Computed values

According to HSE06, rhombohedral InGa3Al3N7 (R3m) has a calculated lowest direct bandgap of 2.085 eV.
According to PBEsol+D3(BJ), rhombohedral ordered Mg0.5Cd1.5SnO4 (R-3m) (remark: doubtful: it includes the strain energy of another functional's geometry) has a formation enthalpy of -1.6 eV atom⁻¹.